Within r2SCAN, BaRh<sub>2</sub>SnGe (I4mm) is found to have a volume-normalised absorption cross-section of a small spherical particle in water over 400–700 nm of 18 μm²/μm³ and a volume-normalised absorption cross-section of a small spherical particle in water over 700–1350 nm of 5.6 μm²/μm³.
Y2Cu3In (Fmmm) was studied in r2SCAN, where its volume-normalised absorption cross-section of a small spherical particle in water over 400–700 nm equals 34 μm²/μm³ and its volume-normalised absorption cross-section of a small spherical particle in water over 700–1350 nm equals 4.5 μm²/μm³.
Within r2SCAN, Sr<sub>2</sub>AgGa<sub>2</sub> (Amm2) is found to have a volume-normalised absorption cross-section of a small spherical particle in water over 400–700 nm of 27 μm²/μm³ and a volume-normalised absorption cross-section of a small spherical particle in water over 700–1350 nm of 7.1 μm²/μm³.
Within r2SCAN, Sr<sub>2</sub>PtZn (P2<sub>1</sub>/m) is found to have a volume-normalised absorption cross-section of a small spherical particle in water over 400–700 nm of 30 μm²/μm³ and a volume-normalised absorption cross-section of a small spherical particle in water over 700–1350 nm of 9.6 μm²/μm³.
HfZrTiPd<sub>4</sub>P<sub>4</sub> (Pm) was studied in r2SCAN, where its volume-normalised absorption cross-section of a small spherical particle in water over 400–700 nm equals 13 μm²/μm³ and its volume-normalised absorption cross-section of a small spherical particle in water over 700–1350 nm equals 3.7 μm²/μm³.
ZrCo<sub>4</sub>Ni (F-43m) was studied in r2SCAN, where its volume-normalised absorption cross-section of a small spherical particle in water over 400–700 nm equals 12 μm²/μm³ and its volume-normalised absorption cross-section of a small spherical particle in water over 700–1350 nm equals 3.8 μm²/μm³.
Within r2SCAN, ScZr<sub>2</sub>Rh (I4/mmm) is found to have a volume-normalised absorption cross-section of a small spherical particle in water over 400–700 nm of 17 μm²/μm³ and a volume-normalised absorption cross-section of a small spherical particle in water over 700–1350 nm of 5.0 μm²/μm³.
Within r2SCAN, Ga<sub>5</sub>Al<sub>2</sub> (P4/mbm) is found to have a volume-normalised absorption cross-section of a small spherical particle in water over 400–700 nm of 2.9 μm²/μm³ and a volume-normalised absorption cross-section of a small spherical particle in water over 700–1350 nm of 0.67 μm²/μm³.
Within r2SCAN, HoPd2Si (Pnma) is found to have a volume-normalised absorption cross-section of a small spherical particle in water over 400–700 nm of 17 μm²/μm³ and a volume-normalised absorption cross-section of a small spherical particle in water over 700–1350 nm of 5.0 μm²/μm³.
Mg<sub>2</sub>ZnIn<sub>8</sub> (P4/mmm) was studied in r2SCAN, where its volume-normalised absorption cross-section of a small spherical particle in water over 400–700 nm equals 4.2 μm²/μm³ and its volume-normalised absorption cross-section of a small spherical particle in water over 700–1350 nm equals 1.2 μm²/μm³.
Y2CoNiC (P4/mmm) was studied in r2SCAN, where its volume-normalised absorption cross-section of a small spherical particle in water over 400–700 nm equals 18 μm²/μm³ and its volume-normalised absorption cross-section of a small spherical particle in water over 700–1350 nm equals 7.0 μm²/μm³.
BaZn2 (C2/m) was studied in r2SCAN, where its volume-normalised absorption cross-section of a small spherical particle in water over 400–700 nm equals 23 μm²/μm³ and its volume-normalised absorption cross-section of a small spherical particle in water over 700–1350 nm equals 6.1 μm²/μm³.
Eu3Ga2 (C2/c) was studied in r2SCAN, where its volume-normalised absorption cross-section of a small spherical particle in water over 400–700 nm equals 24 μm²/μm³ and its volume-normalised absorption cross-section of a small spherical particle in water over 700–1350 nm equals 6.3 μm²/μm³.
V<sub>2</sub>Mn<sub>2</sub>Ga (I4mm) was studied in r2SCAN, where its volume-normalised absorption cross-section of a small spherical particle in water over 400–700 nm equals 9.9 μm²/μm³ and its volume-normalised absorption cross-section of a small spherical particle in water over 700–1350 nm equals 3.7 μm²/μm³.
CeTe (Pm-3m) was studied in r²SCAN+rVV10, where its volume-normalised absorption cross-section of a small spherical particle in water over 400–700 nm equals 9.0 μm²/μm³ and its volume-normalised absorption cross-section of a small spherical particle in water over 700–1350 nm equals 10 μm²/μm³.
Within r2SCAN, Zr<sub>5</sub>NbRu<sub>6</sub> (Immm) is found to have a volume-normalised absorption cross-section of a small spherical particle in water over 400–700 nm of 9.5 μm²/μm³ and a volume-normalised absorption cross-section of a small spherical particle in water over 700–1350 nm of 4.6 μm²/μm³.